Computed values

Within r2SCAN, tetragonal LuMn<sub>2</sub>Sn<sub>2</sub> in I4/mmm, tetragonal (remark: not the ground state) is found to have a cell volume per atom of 22.0 Å3/atom.
Within HSE06, CsBe4As3 in P4/mmm is found to have a cell volume per atom of 18.7 Å3/atom.
monoclinic InGaAlSb<sub>3</sub> in Pm, monoclinic was studied in PBEsol, where its cell volume per atom equals 26.6 Å3/atom.
rhombohedral GeCl<sub>3</sub> in R-3, rhombohedral (external pressure of 4 GPa) was studied in rev-vdW-DF2, where its median optical excitation energy equals 7.872 eV.
Within DD-PBE0, tetragonal BeMg<sub>4</sub>Te<sub>5</sub> in I-4, tetragonal is found to have a theoretical smallest direct gap of 3.515 eV.
RhNi6Ag in P4/mmm (on the lattice of RhNi6Cu) was studied in r2SCAN, where its theoretical energy band gap equals 0.00 eV.
tetragonal HfPtO<sub>4</sub> in I4<sub>1</sub>md, tetragonal was studied in sX-LDA, where its theoretical smallest direct gap equals 2.795 eV.
orthorhombic BaPbSn<sub>2</sub>O<sub>6</sub> in Pmm2, orthorhombic (ε<sub>biax</sub> = -1.5% in the (010) plane) was studied in HSE06@PBE, where its theoretical smallest direct gap equals 3.676 eV.
Within r2SCAN+SOC, trigonal NbVBr<sub>6</sub> in P-31m, trigonal is found to have a largest atomic spin magnetic moment of 2.419 Bohr magnetons and a magnitude of the largest atomic orbital magnetic moment of 0.012 Bohr magnetons.
Within MACE-MPA-0 (machine-learned potential), Cs2Rb2KCuSb2 in R-3m is found to have a B<sub>0</sub> of 14 GPa.
CoSb2-type IrN<sub>2</sub> (uniaxial strain ∥ [010]: -0.5%) was studied in HSE12s, where its theoretical smallest direct gap equals 1.734 eV.
Within r2SCAN, FeTlNa2O4 in No. 10 is found to have a largest atomic spin magnetic moment of 4.098 Bohr magnetons.